Within OFR2, Pt3PdCoNiSi3Ge3 (Pm) (superlattice, 1/1 stacking) is found to have a calculated band gap of 0.0 eV.
Within PET-OMat-S (machine-learned potential), BaSrCoGe (Pm) (superlattice, 1/1 stacking) is found to have a formation energy of -0.2 eV per atom.